{"formula": "NdSe2", "sg": "P4/nmm", "xc": "r2SCAN meta-GGA", "interband ε_2 averaged over 800–2500 nm": 0.75}
{"formula": "La2Ru3RhGe4", "sg": "P-4m2", "xc": "r2SCAN meta-GGA", "interband ε_2 averaged over 800–2500 nm": 22}
{"formula": "Cu3CrS4", "sg": "I-42m", "xc": "r2SCAN meta-GGA", "interband ε_2 averaged over 800–2500 nm": 15}
{"formula": "RhIr", "sg": "I4_1/amd", "xc": "r2SCAN meta-GGA", "interband ε_2 averaged over 800–2500 nm": 77}
{"formula": "Y3MgIn4Te8", "sg": "R-3m", "xc": "r2SCAN+rVV10", "interband ε_2 averaged over 800–2500 nm": 2.5}
{"formula": "PdPt2Au9", "sg": "P4/mmm", "xc": "r2SCAN meta-GGA", "interband ε_2 averaged over 800–2500 nm": 16}
{"formula": "Y2BiAs", "sg": "R-3m", "xc": "r2SCAN+rVV10", "interband ε_2 averaged over 800–2500 nm": 9.7}
{"formula": "Hf2AgZn", "sg": "P4mm", "xc": "r2SCAN meta-GGA", "interband ε_2 averaged over 800–2500 nm": 34}